At the DFT (r2SCAN) level, BiFrF6 (space group R-3) (remark: doubtful) shows a m_h* (harmonic average over directions) of 3.799 m0.
At the MS-B86bl level, CuGaSeS (space group Cc) shows a m_h* (harmonic average over directions) of 0.286 m0 and a formation energy referenced to the I-42d phases of CuGaSe2 and CuGaS2 of 5.581 meV/atom.